Calculated properties

Q: What does r²SCAN+SOC give for a neutral Pt vacancy (next to 2 Au and 10 Pt) in Pt3Au [Pmmm] (32-atom cell, Pt-rich) (remark: doubtful: it includes the strain energy of another functional's geometry)?
A: The formation enthalpy is 0.84 eV.